First-principles data

| formula | space group | case | experiment | method | remark | surface energy [J/m²] |
|---|---|---|---|---|---|---|
| Hf2TaC3 | I4/mmm | (001) surface, 13.6 Å film | - | SevenNet-0 (machine-learned potential) | - | 1.59 |
| TiP-type hafnium monophosphide(11-20) | P63/mmc | 9.1 Å thick layer | - | r2SCAN+D3(BJ) | - | 2.17 |
| quartz (silicon(IV) oxide) | P3221 | (0001) surface, 14.7 Å thick layer | SiO2 (quartz, P3121): mean surface energy = 0.78 J/m² (powder) | r²SCAN | doubtful: it includes the strain energy of another functional's geometry | 2.51 |
| PtCu3 intermetallic | C2/m | (010) surface, 8.1 Å thick layer | - | PET-MAD-S 1.6 (machine-learned potential) | - | 1.97 |
| AlAsInP(11-20) | P3m1 | 10.3 Å thick layer | - | PBE | - | 0.51 |
| Hg5Se4Te(100) | I-4m2 | 8.8 Å thick layer | - | PBEsol | - | 0.18 |
| LiS2Sb(001) | C2/c | 5.5 Å thick layer | - | PET-OMat-S (machine-learned potential) | - | 0.13 |
| WGeSi | Cmmm | (100) surface, 4.7 Å film | - | PET-OMAD-S (machine-learned potential) | - | 1.91 |
| strontium calcium hydride (SrCaH4) | Pmn21 | (100) surface, 9.3 Å thick layer | - | PET-OMat-S+D3(BJ) (machine-learned potential) | - | 0.79 |
| KNaTe | Pnma | (001) surface, 14.1 Å film | - | BLYP | - | 0.25 |
| CoCu2 intermetallic | I4/mmm | (001) surface, 11.0 Å thick layer | - | PET-OMat-S (machine-learned potential) | - | 1.59 |
| CGeSi2(11-20) | R3m | 5.3 Å thick layer | - | PBE | - | 1.18 |
| ScInAl2N4 | Imma | (110) surface, 10.8 Å film | - | MACE-MPA-0 (machine-learned potential) | - | 0.85 |
| hafnium niobium nitride (HfNbN2) | P-6m2 | (11-20) surface, 6.1 Å thick layer | - | PBE | - | 2.28 |
| MgSiO3 | C2/m | (100) surface, 15.5 Å film | - | PBEsol | - | 1.13 |
| CdHgSTe(11-20) | R3m | 6.6 Å thick layer | - | PBEsol | - | 0.24 |